Calculated properties

Be1 H1 Sb1 Sr1 [P3m1, no. 156] | DFT-HSE06 | electron effective mass 0.46 m_0
La2 O7 Si2 [C2/m, no. 12] | r2SCAN+D4 | electron effective mass 0.68 m_0
Cl2 P1 Rh1 [P3m1, no. 156] | vdW-DF2 | electron effective mass 0.67 m_0
H1 I1 Te1 Zr1 [R3m, no. 160] | DFT-r2SCAN | electron effective mass 0.66 m_0
PtSiS [Pca21] | EV93 | electron effective mass 0.30 m_0
GaAl2B2N5 [Imm2] | DFT (LDA) | electron effective mass 0.42 m_0
At2 Br1 [C2, no. 5], two-dimensional (2D) nanosheet, 2 layers | DFT (LDA) | electron effective mass 0.55 m_0
Ge2 Hf1 O8 Zr1 [P-1, no. 2] | r2SCAN+rVV10 | electron effective mass 0.50 m_0